Q: What does PW91 give for the (110) surface of InTl (Imma, No. 74) (5.6 Å film) (remark: doubtful)?
A: The electronic density of states near the Fermi level (within about 0.2 eV) is 0.626 states/eV per atom.

Q: What does PBE give for the (001) surface of Ni3Bi4 (C2/m) (11.1 Å film)?
A: The electronic density of states near the Fermi level (within about 0.2 eV) is 0.573 states/eV per atom.

Q: What does PBEsol+D3(BJ) give for a free-standing 2D crystal of GaSbTe3 (R3m, No. 160) (2 layers) (remark: doubtful)?
A: The electronic density of states near the Fermi level (within about 0.2 eV) is 0.290 states/eV per atom.

Q: What does PBEsol give for the (100) surface of MgNi2P (Pnma, No. 62) (9.6 Å film)?
A: The electronic density of states near the Fermi level (within about 0.2 eV) is 0.411 states/eV per atom.

Q: What does PBE give for the (110) surface of IrO2 (P42/mnm) (9.5 Å film)?
A: The electronic density of states near the Fermi level (within about 0.2 eV) is 0.694 states/eV per atom.

Task: estimate the AM05 result for the (101) surface of NbS2 (P42/mnm) (8.7 Å film) (remark: doubtful).
Answer: electronic density of states near the Fermi level (within about 0.2 eV) 0.357 states/eV per atom

Q: What does optB86b-vdW give for C2Ge3Si3Sn2 (R3m, No. 160)?
A: The electronic density of states near the Fermi level (within about 0.2 eV) is 0.195 states/eV per atom.

Task: estimate the r²SCAN result for the (11-20) surface of melonite (NiTe2) (7.7 Å film).
Answer: electronic density of states near the Fermi level (within about 0.2 eV) 0.612 states/eV per atom

Q: What does PBE give for a (10-10)-oriented film of AlSc2 (about 13 Å thick, with Zr for the outermost Sc)?
A: The electronic density of states near the Fermi level (within about 0.2 eV) is 1.275 states/eV per atom.

Task: estimate the r²SCAN result for a (110)-oriented film of AlGeLa (about 8 Å thick).
Answer: electronic density of states near the Fermi level (within about 0.2 eV) 0.469 states/eV per atom

Q: What does PBE give for the (10-10) surface of NbC (P63/mmc) (5.4 Å film)?
A: The electronic density of states near the Fermi level (within about 0.2 eV) is 0.444 states/eV per atom.

Q: What does PBEsol give for a (110) film of Sn (about 10 Å thick, with In for the outermost Sn) (remark: doubtful)?
A: The electronic density of states near the Fermi level (within about 0.2 eV) is 0.443 states/eV per atom.